When Ca3ZnGa3Ge2 (space group P-62m) is calculated with r2SCAN, the states at the Fermi level per eV per atom of its element (Ca 3d) is 0.20, the states at the Fermi level per eV per atom of its element (Zn 3d) is 0.019, the states at the Fermi level per eV per atom of its element (Ga 4s) is 0.10, the states at the Fermi level per eV per atom of its element (Ga 4p) is 0.26, the states at the Fermi level per eV per atom of its element (Ge 4s) is 0.036 and the states at the Fermi level per eV per atom of its element (Ge 4p) is 0.29. We ran r2SCAN on TaCoSi (space group Pnma) and found that its states at the Fermi level per eV per atom of its element (Ta 5d) is 0.24, its states at the Fermi level per eV per atom of its element (Co 3d) is 0.36 and its states at the Fermi level per eV per atom of its element (Si 3p) is 0.033. When Ti4GaSn (space group C2/m, monoclinic) is calculated with r2SCAN, the states at the Fermi level per eV per atom of its element (Ti 3d) is 0.75, the states at the Fermi level per eV per atom of its element (Ga 4s) is 0.008, the states at the Fermi level per eV per atom of its element (Ga 4p) is 0.18, the states at the Fermi level per eV per atom of its element (Sn 5s) is 0.011 and the states at the Fermi level per eV per atom of its element (Sn 5p) is 0.082. We ran r2SCAN on CaAgGe (space group Pnma, orthorhombic) and found that its states at the Fermi level per eV per atom of its element (Ca 3d) is 0.23, its states at the Fermi level per eV per atom of its element (Ag 4d) is 0.064, its states at the Fermi level per eV per atom of its element (Ge 4s) is 0.020 and its states at the Fermi level per eV per atom of its element (Ge 4p) is 0.46.